Computed values

With PW91, we obtain for TaNbC (P3m1) (-1.5% uniaxial strain along [0001]) a N(E) within ~0.4 eV of E_F of 0.397 states/eV per atom.